First-principles data

[PBEsol+SOC] Co3Cu2Ni (space group P4mm), (001) in-plane biaxial strain of +1%: net magnetic moment μ = 0.89 μB per atom
[TPSS] AsHg2Na2P (space group P-4m2): V/N = 23.6 Å³ per atom
[SCAN] GePdPt (space group P6_3mc), (0001) in-plane biaxial strain of +2.4%, no out-of-plane cell relaxation: D(E) averaged from about 0.2 eV below to about 0.2 eV above E_F = 0.354 states/eV per atom
[EAM (force field)] Fe2AgMg3 (space group P4/mmm): G_Hill = 35.30 GPa, aggregate Young's modulus Y (VRH) = 94.56 GPa, single-crystal elastic constant C11 = 168.8 GPa, single-crystal elastic constant C12 = 51.05 GPa, single-crystal elastic constant C13 = 80.95 GPa, single-crystal elastic constant C33 = 122.2 GPa